{"formula": "orthorhombic ordered CsLi2As0.5Sb0.5", "sg": "Pmm2, no. 25", "xc": "r2SCAN+D4", "mean electron effective mass [m_e]": 0.27}
{"formula": "triclinic BiF12MgSb", "sg": "P1, no. 1", "case": "under biaxial strain of +3% in the (001) plane, other dimensions fixed", "xc": "rVV10", "lowest optical phonon at the zone centre (negative if imaginary) [cm⁻¹]": 63.85}